Calculated properties

Calculations on Ta2TiSi3C6 (P3m1) with PBEsol yield a Voigt–Reuss–Hill shear modulus of 82.48 GPa, a Young's modulus (Voigt–Reuss–Hill average) of 218.1 GPa, an elastic stiffness constant C11 of 371.2 GPa, an elastic stiffness constant C12 of 121.6 GPa, an elastic stiffness constant C13 of 123.6 GPa and an elastic stiffness constant C33 of 362.3 GPa.

With PBEsol, we obtain for the calcium lanthanum iron germanide CaLaFe4Ge4 (P4/mmm) an elastic stiffness constant C13 of 90.15 GPa, an elastic stiffness constant C33 of 138.8 GPa, an elastic stiffness constant C44 of 64.58 GPa, a largest local magnetic moment (spin contribution) of 0.614 μ_B, a Hill-averaged Poisson ratio of 0.299 and an aggregate compressional wave velocity VP of 5.117 km/s.

Calculations on K2HgSiSSe3 (Cm) with r²SCAN yield a median of the energy distribution of optical transitions of 5.500 eV.

With vdW-DF2, we obtain for Pb2Si5C4Ge3 (R3m) (at 1 GPa) a N(E) within ~0.4 eV of EF of 0.187 states/eV per atom.

In the lab, CrAs (MnP type, Pnma) shows an ordered moment of 1.7 μB (for Cr, double helical order). With WC, we obtain for the chromium arsenide CrAs (I41md) a N(E) within ~0.2 eV of EF of 0.548 states/eV per atom, an average vF of 2.861 10⁵ m/s, a spin polarisation in the vicinity of the Fermi level of 72.82 % and a largest local magnetic moment (spin contribution) of 3.242 μ_B.

With PBEsol, we obtain for the yttrium gold boride YAu3B2 (P6/mmm) an elastic stiffness constant C33 of 241.8 GPa, an elastic stiffness constant C44 of 71.05 GPa, a Hill-averaged Poisson ratio of 0.357, an aggregate compressional wave velocity VP of 4.286 km/s, a shear sound speed (polycrystalline) of 2.022 km/s and a Debye temperature from elastic constants of 273.9 K.

Calculations on the platinum nickel boride Pt2Ni3B2 (C2/m) with PBEsol yield an optical reflectivity at a wavelength of 589 nm of 59.50 %, a n(589 nm) of 2.528, an imaginary part of the refractive index at 589 nm of 3.538, a n(193 nm) of 1.927 and an imaginary part of the refractive index at 193 nm of 1.678.

Calculations on the calcium magnesium tantalum oxide CaMgTa4O10 (Amm2) with HSE06 yield a calculated electronic band gap of 0.8 eV.